## LiH2C5O4 (P-1)
r²SCAN shifted to the HSE06 gap results
n(0): 1.72
ion-clamped dielectric constant: 2.98
n(589 nm): 1.77
optical birefringence (λ → ∞): 0.394
birefringence at 589 nm: 0.451
reciprocal dispersive power: 19

## Sr2Zn2O2TeS (P3m1)
r²SCAN shifted to the HSE06 gap with spin–orbit coupling results
n(0): 2.22
ion-clamped dielectric constant: 4.95
n(589 nm): 2.33
optical birefringence (λ → ∞): 0.164
birefringence at 589 nm: 0.206
direct absorption onset at α = 1 μm⁻¹: 3.15 eV

## NaClF2 (P63/mmc)
r²SCAN shifted to the HSE06 gap results
n(0): 1.56
ion-clamped dielectric constant: 2.43
n(589 nm): 1.58
optical birefringence (λ → ∞): 0.491
birefringence at 589 nm: 0.528
reciprocal dispersive power: 38

## MnSb2F12 (P-1)
r²SCAN+U+rVV10 shifted to the HSE06 gap results
n(0): 1.49
ion-clamped dielectric constant: 2.23
n(589 nm): 1.50
optical birefringence (λ → ∞): 0.006
birefringence at 589 nm: 0.007
reciprocal dispersive power: 62

## PdF2 (P3_121)
r²SCAN shifted to the HSE06 gap results
n(0): 1.94
ion-clamped dielectric constant: 3.75
n(589 nm): 2.06
optical birefringence (λ → ∞): 0.223
birefringence at 589 nm: 0.261
reciprocal dispersive power: 7.8

## NdScNpO6 (P-31c)
r²SCAN shifted to the HSE06 gap results
n(0): 2.03
ion-clamped dielectric constant: 4.13
n(589 nm): 2.08
optical birefringence (λ → ∞): 0.134
birefringence at 589 nm: 0.147
reciprocal dispersive power: 30

## Pu(TeO3)2 (P2_1/c)
r²SCAN shifted to the HSE06 gap results
n(0): 2.11
ion-clamped dielectric constant: 4.47
n(589 nm): 2.19
optical birefringence (λ → ∞): 0.102
birefringence at 589 nm: 0.119
reciprocal dispersive power: 16

## AcZnGeI (R-3m)
r²SCAN+rVV10 shifted to the HSE06 gap results
n(0): 3.33
ion-clamped dielectric constant: 11.1
n(589 nm): 4.42
optical birefringence (λ → ∞): 0.177
birefringence at 589 nm: 0.390
direct absorption onset at α = 1 μm⁻¹: 1.41 eV